Calculated properties

ordered GaSe₀.₅S₀.₅ (P3̄m1), atomically thin sheet, 1 layer by DFT-LDA (remark: doubtful) → conduction band minimum below the vacuum level 3.8 eV
chalcopyrite CuGaSe₂(110) surface, 6.0 Å film by HSEsol → conduction band minimum below the vacuum level 4.5 eV; vs observed: CuGaSe2 (I-42d): electron affinity 4 eV
Ga3PAs2 (Imm2), (100) surface, 6.0 Å film by revPBE → conduction band minimum below the vacuum level 4.6 eV
WSSe (P3̄m1), atomically thin sheet, 2 layers by HSE06@PBE → conduction band minimum below the vacuum level 4.0 eV